First-principles data

When the gas-phase dissociative electron attachment e⁻ + TiF4(NHMe2) → TiF3(NHMe2)⁻ + F is calculated with PBE0-D3(BJ)//ωB97X-D3(BJ) (remark: not checked against measurements; a ground state's spin is unsure), the thermodynamic threshold energy at 0 K is 5.37 eV. We ran r2SCAN+rVV10 on Ca-alloyed SrTiO3 perovskite with 4 Ca on the Sr sublattice per 8 formula units (one quasi-random cell, (110) film at +2% biaxial strain, space group P1, pseudocubic axes a ≤ b) (remark: this method missed its lab check; the perovskite cell's tilts and polarity may come from its cation order; for one orientation of the dopants; the cell is polar, so this may be a frozen ferroelectric's response; r2SCAN+rVV10 missed a lab check of how strain shifts anatase's soft mode; omits the quantum motion that keeps real SrTiO3 non-polar) and found that its soft phonon frequency for polarization along a is 53 cm⁻¹, its ω_soft (E ∥ b) is 87 cm⁻¹, its ω_soft (E ∥ c) is 64 cm⁻¹, its ratio of the soft-mode dielectric strength to the ionic permittivity along a is 0.15, its fraction of the b-axis ionic permittivity due to the soft mode is 0.20 and its soft-mode dielectric strength normalised to the sum over all polar phonons (E ∥ c) is 0.17. We ran DFT-HSE06 on oxygen vacancy (V_O) in amorphous InGaZnO4 quenched at 3 K/ps (168-atom sample no. 1, Fermi level at the conduction band minimum, against ½O2) (remark: a learned potential made the glass; not checked against measurements; corrected for the glass's own relaxation) and found that its formation energy at the most stable site in charge state +2 is 2.18 eV. When the fourth intermediate in the aqueous cleavage of the Si-O bond of SiF3-OSi(OH)3 (a cluster model of SiO2) by H3PO4 (3 further explicit waters, etchant at 1 mol/L, associative path; at this point: adduct) is calculated with ωB97M-V/SMD//B3LYP-D4, the Wiberg bond order (WBO) of the silicon–oxygen bond to the leaving group is 0.31, the partial charge on the central Si from IAO population analysis is 1.96 e and the leaving O atom charge (IAO) is -0.82 e. When e + Al(CF3) → Al+ + CF3- + e (ion-pair production, gas phase) is calculated with PBE0-D3(BJ)//ωB97X-D3(BJ) (remark: not checked against measurements), the thermodynamic threshold energy at 0 K is 7.44 eV. We ran rev-vdW-DF2 on In in place of one Ir atom 0.6 Å below the Si-terminated IrSi(011) surface (axes b < a < c, In relaxes off the site) (remark: this method missed its lab check on pure metals) and found that its substitution energy of In for Ir (In referenced to gas-phase InH3 minus 3/2 H2, Ir to solid Ir) is -1.86 eV. When Pb incorporated on the C sublattice (PbC) in 3C-SiC [F-43m] is calculated with DFT-r2SCAN (remark: this charge state isn't settled), the Pb–Si nearest-neighbour bond length for charge +3 is 2.40 angstrom, the off-centre displacement of the Pb atom at charge +3 is 0.01 angstrom, the Pb–Si nearest-neighbour bond length for charge +2 is 2.35 angstrom and the off-centre displacement of the Pb atom at charge +2 is 0.05 angstrom. When the reaction AlCl3(g) → 1/2 [AlCl3]2(g) is calculated with rev-vdW-DF2 (remark: this method missed its lab check, putting depositions too far uphill), the electronic reaction energy ΔEr is -0.63 eV, the ΔG_rxn (200 °C, each gas at 1 bar) is -0.22 eV, the ΔG_rxn (300 °C, each gas at 1 bar) is -0.14 eV and the ΔG_rxn (400 °C, each gas at 1 bar) is -0.06 eV.